Simulation summary

At the PBE0@PBE level, GeSi$_5$ [Cm] (+2.4% (001) biaxial strain) shows a theoretical minimum direct energy gap of 1.638 eV.